Calculated properties

Ge(111), with one H on each top Ge atom, etch step (*Ge)3GeF + HCl(g) → (*Ge)2GeClF + *GeH (HCl breaking the Ge-Ge back bond), 1.25 nm² cell; r2SCAN+rVV10 (remark: not checked against measurements); E_ads of the reactant (negative if bound): -0.32 eV; reaction energy ΔE_r (product relative to isolated reactants): 0.12 eV
Si(100)-(2×1), with one Cl on each dimer atom, etch step Cl2(g) → Cl (on a further Si) + Cl (on a further Si), with the surface's Si-Si parted (the first reaction of Cl2 near the C-Si back bond of (*Si)2CCl2; once the site has reacted with 1 Cl2; C in place of the reacting Si atom), 1.18 nm² cell; RPBE//r2SCAN+rVV10 (remark: not checked against measurements; includes the strain of a crowded layer); E_ads of the reactant (negative if bound): 0.12 eV; reaction energy ΔE_r (product relative to isolated reactants): 0.01 eV
OH-terminated α-cristobalite SiO2(101), 4.9 single SiOH/nm², reaction O-Sn(NMe2)3* + NH2 → O-Sn(NMe2)2(NMeCH2)* + NH3 (hydrogen abstraction by a radical; following O-H* + Sn(NMe2)4 → O-Sn(NMe2)3* + HNMe2; the grafted Sn is bonded to one O of the surface), 1.63 nm² surface cell; HSE06-D3(BJ)//r2SCAN+rVV10 (remark: not checked against measurements); reactant adsorption energy (negative if bound): -0.10 eV; energy of reaction between isolated reactants and isolated products: -0.82 eV; energy of reaction from isolated reactants to adsorbed products, before any product desorbs: -1.31 eV; desorption energy of the volatile product: 0.49 eV
TiN(111), with a full layer of NH in the places of the next N, reaction N-H* + HfCl4 → N-HfCl3* + HCl (first ligand exchange), 0.93 nm² surface cell; RPBE//r2SCAN+rVV10 (remark: not checked against measurements); reactant adsorption energy (negative if bound): 0.40 eV; energy of reaction between isolated reactants and isolated products: 0.06 eV; energy of reaction from isolated reactants to adsorbed products, before any product desorbs: 0.01 eV; desorption energy of the volatile product: 0.05 eV